[HSE] a-Al2MgO4, N_O, avg. over sites (remark: this method failed its lab check; a learned potential made the glass): effective correlation energy U for charge state 0 = 0.34 eV
[r2SCAN+rVV10] a-Ta–Si–O (21.4 at.% Ta, 8.3 at.% Si and 70.2 at.% O) (remark: a learned potential made the glass): glass-limit thermal conductivity at 300 K from Cahill's formula = 0.75 W/mK, κ_min (Cahill-Pohl, high-T limit) = 0.80 W/mK, compressional wave velocity = 4.00 km/s, transverse sound speed c_T = 2.31 km/s
[r2SCAN+rVV10] a-Si–Y–La–O–N (27.3 at.% Si, 7.7 at.% Y, 3.5 at.% La, 41.8 at.% O and 19.7 at.% N) (remark: a learned potential made the glass): glass-limit thermal conductivity at 300 K from Cahill's formula = 1.1 W/mK, κ_min (Cahill-Pohl, high-T limit) = 1.3 W/mK, compressional wave velocity = 6.23 km/s, transverse sound speed c_T = 3.44 km/s
[r2SCAN+rVV10] a-SiSbTeSe (atomic ratio Si:Sb:Te:Se = 27:28:10:35) (remark: a learned potential made the glass; its conductivities tend to be high): glass-limit thermal conductivity at 300 K from Cahill's formula = 0.31 W/mK, κ_min (Cahill-Pohl, high-T limit) = 0.31 W/mK, compressional wave velocity = 2.59 km/s, transverse sound speed c_T = 1.45 km/s